Formula	Symmetry	System	Method	Result
cubic Pd3Ag	#221	-	rMS-RPBEl	electronic DOS in a window of about ±0.2 eV centered on the Fermi energy 1.034 states/eV per atom
(0001)-oriented trigonal Fe9PtPd2 surface	#164	12.7 Å film	PBEsol	electronic DOS in a window of about ±0.2 eV centered on the Fermi energy 1.147 states/eV per atom; electron spin polarization in an energy window around EF -67.14 %; largest on-site spin moment 2.853 μ_B